Calculated properties

amorphous Ta2O5 with 4.7 OH per 100 Å² of surface, reaction O-H* + MoO2Cl2 → O-MoOCl2(OH)*, 1.27 nm² periodic slab, gas held at 10 Pa
functional: transition-state theory on rev-vdW-DF2//r2SCAN+rVV10
remark: this method missed its lab check on sticking probabilities; a lower path may exist; a proton moves first, over the path's highest saddle; includes a surface proton's move; one patch of a glass that a learned potential made; other bonds change too; the slab has a lower form
log10 k_fwd (k_fwd in s⁻¹, adsorbed reactant) at 250 °C: 12.6

an isolated pair of neutral Zn and Lu atoms, lowest electronic state found, head-on collision, by centre-of-mass energy
functional: scalar-relativistic CCSD(T)
remark: not checked against measurements; less sure, as one determinant describes the pair poorly
minimum internuclear distance at a collision energy of 3 eV: 2.022 Å

AlH2(CH3) on the Al/Co-terminated (110) surface of CoAl
functional: r2SCAN+rVV10//rev-vdW-DF2
remark: the same calculation in rev-vdW-DF2 missed its lab check; the slab's lower magnetic state isn't used
ΔE_ads (negative for stable adsorption): -4.22 eV
E_f [reference phases: Al(s), CH4(g), H2(g)]: -2.47 eV

HfO2(001) (monoclinic, clean surface), F atom (in F5W; bonded to W; one of 2 alike) of reacted WF6 (split into F5OW (with O from the slab, on Hf) and F (on Hf)), θ = 0.95 nm⁻²
functional: r2SCAN ΔSCF on r2SCAN+rVV10 geometries
remark: its lab check passed, but had no case like this; the surface is metastable, as it has a lower form; other products may be lower; less sure, as electrons probably drifted into a level that the hole pulls down
binding energy E_b of the fluorine 1s level with respect to the vacuum level of the surface without adsorbates (calibrated to one measured line): 692.29 eV

amorphous Al2O3 with 7.2 OH per 100 Å² of surface, W(CO)6 adsorbed on a full inhibitor layer of (dimethylamino)trimethylsilane (bound by SiMe3(NMe2) + H* → SiC3H9* + C2H7N; 2.7 per nm²), less one molecule per cell,, lateral cell area: 1.11 nm²
functional: r2SCAN+rVV10
remark: one patch of a glass that a learned potential made; the slab has a lower form
closest approach of the molecule's O to any surface H atom: 2.27 Å
W height of the precursor above the pristine layer's top heavy atom: 0.0 Å
net charge of the adsorbed molecule by Bader charge analysis: -0.04 e

Ti2SnC MAX phase (P63/mmc), r2SCAN structure
functional: DFT-PBEsol
ballistic-limit conductance per cross-sectional area, current crossing the (0001) plane: 0.326 ×10¹⁵ S/m²
ballistic-limit conductance per cross-sectional area, current crossing the (10-10) plane: 0.627 ×10¹⁵ S/m²
ballistic-limit conductance per cross-sectional area, current crossing the (11-20) plane: 0.628 ×10¹⁵ S/m²
ballistic-limit conductance per cross-sectional area, current crossing the (10-11) plane: 0.630 ×10¹⁵ S/m²

gaseous Nb(O)Me2, name: dimethyloxoniobium
functional: ωB97M-V//ωB97X-D3(BJ)
remark: a ground state's spin is unsure
anion energy change on optimisation from the neutral molecule's geometry: -0.19 eV

fragmentation of a free WCl molecule into W⁺ + Cl⁻ by inelastic electron scattering
functional: CCSD(T)//ωB97X-D3(BJ)
remark: not checked against measurements; includes a large, rough spin-orbit shift
thermodynamic threshold energy at 0 K: 8.26 eV

W substituting for one Mo atom at a depth of 0.7 Å in Mo(111)
functional: RPBE on rescaled rev-vdW-DF2 geometries
remark: the same calculation in rev-vdW-DF2 missed its lab check on pure metals
W_Mo defect formation energy with chemical potentials from solid W and solid Mo: 0.11 eV
segregation energy E_seg with respect to the same type of site at a depth of 5.2 Å (negative if this site is favoured): 0.09 eV

loss of one F atom from adsorbed Al(CH3)F to the Rh(111) surface, leaving Al(CH3)* and F*
functional: harmonic transition-state theory on r2SCAN+rVV10//rev-vdW-DF2
remark: the same calculation in rev-vdW-DF2 missed its lab check on barriers; the slab's lower magnetic state isn't used
decadic logarithm of the forward rate coefficient in s⁻¹ at 200 °C: -2.6
decadic logarithm of the forward rate coefficient in s⁻¹ at 300 °C: 0.2
decadic logarithm of the forward rate coefficient in s⁻¹ at 400 °C: 2.2
log10 of the backward rate constant in site⁻¹ s⁻¹ at 300 °C and unit coverages: 11.5

cobalt monosilicide (310) (P213), outer planes as cut: Co/Si/Co/Co at depths of 0.0/0.3/0.4/0.5 Å
functional: optB88-vdW//rev-vdW-DF2
remark: not checked against measurements
surface energy σ (at mid-range chemical potentials): 2.47 J m⁻²

gaseous CH3Cl, N2 bath gas at 100 Pa, reactant at 10 Pa
functional: unimolecular rate theory on CCSD(T)//PBE0-D3(BJ)
remark: the same calculation in ωB97M-V missed its lab check on main-group rates
log k upper limit (base 10, k in s⁻¹) for total one-step unimolecular decomposition at 100 °C: -34.6
log k upper limit (base 10, k in s⁻¹) for total one-step unimolecular decomposition at 200 °C: -24.7
log k upper limit (base 10, k in s⁻¹) for total one-step unimolecular decomposition at 300 °C: -18.2
log k upper limit (base 10, k in s⁻¹) for total one-step unimolecular decomposition at 400 °C: -13.7

bare W(110), reaction C2H3O2* + H2O → AcOH + OH* at a full inhibitor layer of acetic acid (bound by AcOH → C2H3O2* + ½ H2; 7.4 per nm²), 1.48 nm² cell
functional: r2SCAN+rVV10
remark: an unconfirmed saddle
atoms-in-molecules (AIM) charge of the reacting H atom at the transition state: 0.65 e

stack of two antiparallel PtS2 monolayers slipping from the AbC AcB to the AbC BaC stacking sequence, at 8 GPa vertical pressure, sites listed from the bottom up, capitals for anions
functional: rev-vdW-DF2
remark: the same calculation in r2SCAN+rVV10 missed its lab check; sensitive to the choice of valence shells
width of a shear domain wall in the Frenkel–Kontorova model: 1.64 nm

Al2Lu (Fd-3m), jump of one host Lu atom into a neighboring Lu vacancy, 3.34 Å jump with fractional vector 0.25, 0.25, 0.25
functional: RPBE + a wind-force scattering model
remark: the same calculation in r2SCAN missed its lab check; its sign is often wrong in transition metals
wind effective charge–resistivity product K for current along the hop direction (negative if the atom is pushed with the electrons): -284 uOhm cm

bare, unpassivated (100) TiN, surface N atom (bonded to 5 Ti, and to Ta of the adsorbate; 0.1 Å above the adsorbate-free surface's top heavy atom) beside intact adsorbed TaCl5, θ = 0.86 nm⁻²
functional: RPBE ΔSCF on r2SCAN+rVV10 geometries
remark: its lab check passed, but had no case like this
N 1s core-level binding energy (CLBE, Fermi-level reference, aligned to one measured peak): 397.79 eV
ΔBE(N 1s) vs. the substrate peak: 0.58 eV